Simulation summary

RbNaNb2Se4 in P63/mmc by r2SCAN+rVV10 → density 5.79 g/cm³, energy above competing phases 32 meV/atom, cohesive energy 4.47 eV/atom
AlBrS in Pna2$_{1}$, #33 by HSE06+D3 → theoretical least direct gap 4.94 eV, density 2.83 g/cm³, energy above competing phases 166 meV/atom
CrGeNdO$_{5}$ in Pbam, #55 by DFT (r2SCAN) → bulk modulus 187 GPa
CdTe$_{2}$ in Pbca, #61, temperature: 600, bands: hse06, carriers: electrons, doping: 19 by AMSET without the carriers' screening of phonons (r2SCAN's bands fitted to HSE06's, with spin-orbit coupling) → Seebeck coefficient with 10¹⁹ electrons per cm³ at 600 K by AMSET -416 μV/K, peak power factor with electrons at 600 K by AMSET 14.4 μW/(cm K²), peak power factor with electrons at 600 K by AMSET along the best axis 20.0 μW/(cm K²), ratio of the best axis's peak power factor with electrons at 600 K by AMSET to the worst axis's at that doping 1.8, peak figure of merit with electrons at 600 K for an assumed lattice 0.62
AgMg$_{4}$O$_{12}$V$_{3}$ in I-42d, #122, temperature: 300 by hybrid DFT (HSE06) → lattice thermal conductivity along c at 300 K by the Boltzmann equation in HSE06 2.10 W/(m K)
Ca$_{3}$O$_{8}$Pb$_{2}$Sr$_{3}$ in R3m, #160, (01-12)-oriented surface by DFT (r2SCAN) (remark: may be polar) → surface energy 0.5 J/m²
HfZr2N4 in Fd-3m by r2SCAN, at 300 K with vibrations → volume at 300 K with vibrations by r2SCAN 13.61 Å³ per atom
rhombohedral NaGaGeSi₂As₂ in R3m by hybrid DFT (HSE06) → theoretical band gap 0.4 eV
B$_{2}$Be$_{4}$Co$_{3}$ in P-62m, #189, (10-10)-oriented surface, spin-unpolarized by DFT (r2SCAN) → surface energy 2.4 J/m²
BeAlB3O7 in P-43m by DFT (r2SCAN) → mean linear thermal expansion at 300 K in the full quasi-harmonic approximation by r2SCAN 3.6 10⁻⁶/K, share of the positive part of the expansion at 300 K that modes with a negative Grüneisen parameter cancel, by r2SCAN 0.00 %, ratio of the lattice thermal conductivity to the linear expansion at 300 K in r2SCAN 16.07 MW/m
In$_{2}$La$_{4}$O$_{9}$ in P2$_{1}$/c, #14 by DFT (r2SCAN) → net moment 0.0 μB per atom
B$_{16}$La$_{3}$W$_{4}$Y in Pm, #6 by DFT (r2SCAN) → volume 11 Å³ per atom
CdAlSiAs3 in C2221 by HSEsol → theoretical least direct gap 1.94 eV, theoretical band gap with spin-orbit coupling 1.73 eV, density 4.72 g/cm³, energy above competing phases 14 meV/atom
Ge$_{2}$MgO$_{9}$Ti$_{2}$ in C2/c, #15 by DFT (r2SCAN) → volume 10 Å³ per atom
La$_{2}$O$_{6}$W in P31c, #159, (10-13)-oriented surface by DFT (r2SCAN) (remark: perhaps lowered by a distortion) → surface energy 1.3 J/m²
double perovskite Bi$_{2}$CrFeO$_{6}$, (0001)-oriented surface by DFT (r2SCAN) → surface energy 0.9 J/m²
B$_{2}$C$_{2}$Y in P4/mbm, #127 by phonons alone in PBEsol, at 300 K → mean free path of electrons at 300 K 11.2 nm
4H-InN, (21-30)-oriented surface by DFT (r2SCAN) → surface energy 1.6 J/m²
Ca2N in R-3m, (10-17) surface by DFT (r2SCAN) → surface energy 0.6 J/m²
ScHf5N5 in C2/m by phonons alone in r2SCAN, at 300 K → mean free path of electrons at 300 K in r2SCAN 5.6 nm
RbTlCdSe3 in C2 by r2SCAN+rVV10 → volume 32 Å³ per atom
AgLi$_{2}$Sb in F-43m, #216 by r2SCAN+rVV10 with the gap of HSE06, with independent particles → film's extinction coefficient k at 365 nm 2.27, film's refractive index n at 365 nm 4.18
Cd2GaNbO6 in P21/c by r2SCANh → volume 11 Å³ per atom
AgTe$_{5}$ in Cmcm, #63 by rev-vdW-DF2 → energy of formation 0.0 eV per atom